PBEsol gives Al3As3Ga2Sb2 in #44 (-1.5% biaxial strain parallel to (001)) an atomic volume of 24.8 A^3/atom. PET-MAD-S 1.6 (machine-learned potential) predicts that Ti4GaAlN2 in P-6m2 has an atomic volume of 13.0 A^3/atom.